Calculated properties

When hexagonal YbTa₂B₆ in P6/mmm, No. 191 is calculated with r2SCAN, the unscreened Drude plasma frequency ħω_p is 3.13 eV, the smallest principal Drude plasma energy ħω_p is 2.53 eV, the lowest volume plasmon energy Ep is 21.80 eV, the total solar absorptance of an opaque surface is 41 %, the visible transmittance T_vis at a film thickness of 10 nm is 24 % and the hyperbolic window width is 0.00 eV.
We ran r2SCAN on orthorhombic AgPdSnSe₄ in Imma, No. 74 and found that its unscreened Drude plasma frequency ħω_p is 2.58 eV, its smallest principal Drude plasma energy ħω_p is 2.29 eV, its lowest volume plasmon energy Ep is 16.77 eV, its total solar absorptance of an opaque surface is 61 %, its visible transmittance T_vis at a film thickness of 10 nm is 45 % and its hyperbolic window width is 0.00 eV.
When tetragonal TiVFeRu in P4mm, No. 99 is calculated with r2SCAN, the unscreened Drude plasma frequency ħω_p is 4.08 eV, the lowest volume plasmon energy Ep is 12.59 eV, the total solar absorptance of an opaque surface is 41 %, the visible transmittance T_vis at a film thickness of 10 nm is 14 %, the hyperbolic window width is 0.00 eV and the average interband contribution to Im(ε) in the 800–2500 nm range is 39.
We ran r2SCAN+rVV10 on rhombohedral Y₃MgIn₄Te₈ in R3̄m, No. 166 and found that its unscreened Drude plasma frequency ħω_p is 1.78 eV, its smallest principal Drude plasma energy ħω_p is 1.73 eV, its lowest volume plasmon energy Ep is 14.58 eV, its total solar absorptance of an opaque surface is 67 %, its visible transmittance T_vis at a film thickness of 10 nm is 43 % and its hyperbolic window width is 0.00 eV.
We ran r2SCAN on orthorhombic Rh₂CuAl₃ in Cmmm, No. 65 and found that its unscreened Drude plasma frequency ħω_p is 5.60 eV, its smallest principal Drude plasma energy ħω_p is 4.76 eV, its lowest volume plasmon energy Ep is 19.51 eV, its −ε1/ε2 at 633 nm is 0.40, its total solar absorptance of an opaque surface is 39 % and its visible transmittance T_vis at a film thickness of 10 nm is 43 %.
When orthorhombic HfTiRu in Imma, No. 74 is calculated with r2SCAN, the unscreened Drude plasma frequency ħω_p is 3.05 eV, the smallest principal Drude plasma energy ħω_p is 2.73 eV, the lowest volume plasmon energy Ep is 16.08 eV, the total solar absorptance of an opaque surface is 39 %, the visible transmittance T_vis at a film thickness of 10 nm is 17 % and the hyperbolic window width is 0.00 eV.
We ran r2SCAN on orthorhombic LaZn in Pnma, No. 62 and found that its unscreened Drude plasma frequency ħω_p is 2.66 eV, its smallest principal Drude plasma energy ħω_p is 2.42 eV, its lowest volume plasmon energy Ep is 11.80 eV, its −ε1/ε2 at 633 nm is 0.48, its total solar absorptance of an opaque surface is 35 % and its visible transmittance T_vis at a film thickness of 10 nm is 23 %.
We ran r2SCAN on tetragonal Sc₂MgTi in P4/mmm, No. 123 and found that its unscreened Drude plasma frequency ħω_p is 1.92 eV, its smallest principal Drude plasma energy ħω_p is 1.52 eV, its lowest volume plasmon energy Ep is 5.26 eV, its −ε1/ε2 at 633 nm is 0.20, its total solar absorptance of an opaque surface is 42 % and its visible transmittance T_vis at a film thickness of 10 nm is 26 %.
When CrB-type SrSi in Cmcm is calculated with r2SCAN, the unscreened Drude plasma frequency ħω_p is 2.28 eV, the smallest principal Drude plasma energy ħω_p is 1.44 eV, the lowest volume plasmon energy Ep is 12.08 eV, the total solar absorptance of an opaque surface is 63 %, the visible transmittance T_vis at a film thickness of 10 nm is 33 % and the hyperbolic window width is 0.00 eV.
When monoclinic Pt₅CuZn₆ in P2/m, No. 10 is calculated with r2SCAN, the unscreened Drude plasma frequency ħω_p is 6.68 eV, the smallest principal Drude plasma energy ħω_p is 5.79 eV, the lowest volume plasmon energy Ep is 14.98 eV, the −ε1/ε2 at 633 nm is 0.50, the total solar absorptance of an opaque surface is 33 % and the visible transmittance T_vis at a film thickness of 10 nm is 32 %.
We ran r2SCAN on cubic Nb₃Mo in Fm3̄m, No. 225 and found that its unscreened Drude plasma frequency ħω_p is 8.59 eV, its lowest volume plasmon energy Ep is 10.92 eV, its −ε1/ε2 at 633 nm is 0.12, its total solar absorptance of an opaque surface is 31 %, its visible transmittance T_vis at a film thickness of 10 nm is 18 % and its average interband contribution to Im(ε) in the 800–2500 nm range is 21.
When monoclinic Sc₃Ni₄Al₂ in C2/m, No. 12 is calculated with r2SCAN, the unscreened Drude plasma frequency ħω_p is 3.74 eV, the smallest principal Drude plasma energy ħω_p is 2.69 eV, the lowest volume plasmon energy Ep is 14.24 eV, the −ε1/ε2 at 633 nm is 0.07, the total solar absorptance of an opaque surface is 41 % and the visible transmittance T_vis at a film thickness of 10 nm is 27 %.